## tetragonal Al3Co2 in I4/mmm
r²SCAN results
minimum plasma energy ħω_p over all directions: 1.48 eV
ωp (maximum over directions): 4.43 eV
plasma energy along the a direction: 4.43 eV
plasma frequency for light polarized along b: 4.43 eV
c-axis plasma energy ħω_p: 1.48 eV
root-mean-square Fermi speed ⟨v_F²⟩^(1/2): 5.06 10⁵ m/s